DFT results

ordered In0.5Ga0.5P0.5As0.5 [P3m1, #156], point defect Ga_As (q = 0) (next to 3 Ga and 1 In), 32-atom cell, from the pure elements / DFT (PBE) (remark: doubtful) / ΔEf: 1.62 eV
ordered InP0.6As0.4 [I-4m2, #119] / DFT (PBEsol) / a-axis length: 4.220 Å / lattice constant c: 29.76 Å / volumetric mass density: 5.119 g/cm3 / average nearest-neighbour interatomic distance: 2.571 Å / shortest interatomic distance: 2.558 Å
Zr5AuSn3 [P63/mcm, #193] / r2SCAN+rVV10+SOC / E_form: -0.70 eV/atom
pyrite-type PdSe2, point defect Sb_Se, 1 in 16 / r2SCAN meta-GGA / D(E) averaged from about 0.4 eV below to about 0.4 eV above EF: 0.533 states/eV per atom
ordered HgSe0.2Te0.8(010) surface [Cm, #8], 4.6 Å film / DFT (PBEsol) / surface energy per unit area: 0.14 J/m2
Mg3ZnO4 [P4/mmm], (110) surface, 10.6 Å film / DFT (PBEsol) / surface energy per unit area: 0.94 J/m2
ReTiMo2Te8 [Pmm2, #25], point defect v_Te (q = 0) (next to 2 Mo and 1 Re), 24-atom cell / rVV10 / mean radial displacement of the defect's first coordination shell (positive outward): 0.036 Å / maximum atomic displacement in the host lattice: 0.150 Å
BiSbI6, nanosheet / DFT (PBE) / electron affinity (EA): 4.03 eV
pyrite-type MgTe2 / PBE0@PBE / computed band gap: 2.48 eV
Cs2Pb2I3ClBr2 [Fmmm] / PBE+D3 / computed band gap: 1.30 eV
CoPd(11-20) surface [P-6m2, #187], 6.6 Å film / DFT (PBEsol) / magnetic moment: 1.11 μB/atom
Hf2ZrSe4Te2 [C2/m, #12], nanosheet, 1 layer / DFT-LDA (remark: doubtful) / D(E) averaged from about 0.2 eV below to about 0.2 eV above EF: 0.157 states/eV per atom
LaNiBN(100) surface [P4/nmm, #129], 5.6 Å film / r2SCAN meta-GGA / work function: 2.84 eV
GaAlPSb [P2221] / r2SCAN meta-GGA / volume: 24.5 A^3/atom
Ta2NbSi6(001) surface [C222, #21], 19.7 Å film / DFT (PBE) / work function: 4.34 eV
columbite TiO2(100) surface, 4.5 Å film / DFT (PBE) (remark: doubtful: it includes the strain energy of another functional's geometry) / surface energy per unit area: 1.12 J/m2 [lab value: TiO2 (rutile, P42/mnm): mean surface energy 2.2 J/m² (calorimetry)]